Calculated properties

Mn solutes at the symmetric Σ11 (332)[1-10] tilt boundary in fcc Cu, substituted for Cu, areal solute concentration 3.34 atoms/nm² by DFT (PBEsol) → Mn dopant magnetic moment 3.50 μB